r2SCAN gives MoGaAl4 (space group P6322) a density of states at the Fermi level of 0.15 per eV per atom.

r2SCAN predicts that Sc2Zr3NbN6 (space group C2/m) has a density of states at the Fermi level of 0.25 per eV per atom.

r2SCAN predicts that tetragonal CaMg6In2 intermetallic (space group P4/mmm) has a density of states at the Fermi level of 0.43 per eV per atom.

r2SCAN predicts that monoclinic Ca2YHfAs4 (calcium yttrium hafnium arsenide) (space group P2/m) has a density of states at the Fermi level of 0.32 per eV per atom.

r2SCAN predicts that tetragonal IrPtSi4 (iridium platinum silicide) (space group I4_1/amd) has a density of states at the Fermi level of 0.20 per eV per atom.

r2SCAN predicts that tetragonal V5MnRu2 intermetallic (space group I4/mmm) has a density of states at the Fermi level of 0.57 per eV per atom.

r2SCAN predicts that tetragonal Ba2PdAg intermetallic (space group P4/mmm) has a density of states at the Fermi level of 0.54 per eV per atom.

r2SCAN gives orthorhombic Sc4CSe2 (space group Cmmm) a density of states at the Fermi level of 0.67 per eV per atom.

r2SCAN gives 9R-barium iridate (space group R-3m) a density of states at the Fermi level of 0.39 per eV per atom.

r2SCAN+rVV10 gives tetragonal BaSnSb2 (barium tin antimonide) (space group I4/mcm) a density of states at the Fermi level of 0.15 per eV per atom.

r2SCAN gives orthorhombic MnFeCoGa intermetallic (space group Pmmm) a density of states at the Fermi level of 0.49 per eV per atom.

r2SCAN predicts that orthorhombic Pr2Pd3Ge5 (praseodymium palladium germanide) (space group Ibam) has a density of states at the Fermi level of 0.30 per eV per atom.